Formula	System	Functional	Remark	Lower bound on log10 of the uptake rate on chlorine-terminated silicon relative to SiO2 at 400 °C	Lower bound on log10 of the uptake rate on chlorine-terminated silicon relative to SiO2 at 500 °C	Lower bound on log10 of the uptake rate on chlorine-terminated silicon relative to SiO2 at 600 °C	Upper limit on the base-10 logarithm of the ratio of precursor uptake rates on chlorine-passivated silicon versus SiO2 at 400 °C	Upper limit on the base-10 logarithm of the ratio of precursor uptake rates on chlorine-passivated silicon versus SiO2 at 500 °C	Upper limit on the base-10 logarithm of the ratio of precursor uptake rates on chlorine-passivated silicon versus SiO2 at 600 °C
Cl-Si(100) (2×1, singly terminated dimer atoms) relative to a-SiO2 at a surface OH coverage of 4.1 nm⁻²	initial uptake of Ge2H6 with no inhibitor, 10 Pa precursor partial pressure	transition-state theory on HSE06-D3(BJ)//r2SCAN+rVV10 (no better than guessing on published processes)	r2SCAN+rVV10 missed its lab check on sticking probabilities; first steps on ideal surfaces, not a film's selectivity; one patch of a glass that a learned potential made; the limits are for a further step that takes 1 s or no time; the slab has a lower form; this approach missed its lab check on selectivity; uptake on Cl-terminated Si may be too low	-7.1	-7.9	-8.6	-0.1	0.0	0.0